Formula	Symmetry	System	Method	Remark	Result
GaN	-	V_Ga-F_i, charge +1, spin 3/2, about C3v symmetry, nucleus: N with 3 Ga at 1.92 to 1.93 Å, with the most spin, mean of 3 alike	r2SCAN on HSE06 geometries	a state with opposed spins is lower; the ground state is unsure	C_Q(¹⁴N) 4.14 MHz; N↑ − N↓ in the atom's Voronoi cell 0.850 electrons
β-Si3N4	P63/m	Hf on Si's site, charge -1, spin 1/2, about Cs symmetry, nucleus: N with 3 Si at 1.72 to 1.76 Å, 3.19 Å from the atom with the most spin	r2SCAN on HSE06 geometries	-	C_Q(¹⁴N) -1.99 MHz; N↑ − N↓ in the atom's Voronoi cell 0.066 electrons
Si2N2O	No. 36	Ti_Si, charge -2, spin 1, about C1 symmetry, nucleus: N with 2 Si at 1.64 Å and 1 Ti at 2.08 Å, 2.08 Å from the atom with the most spin	r2SCAN on HSE06 geometries	this charge is never the stable one; the ground state is unsure	C_Q(¹⁴N) 1.17 MHz; N↑ − N↓ in the atom's Voronoi cell 0.052 electrons
AlN	-	N_i, charge +2, spin 1/2, about C1 symmetry, nucleus: N with 4 Al at 1.82 to 1.91 Å, 2.84 Å from the atom with the most spin	r2SCAN on HSE06 geometries	the sign means little, as η is near 1	C_Q(¹⁴N) 0.35 MHz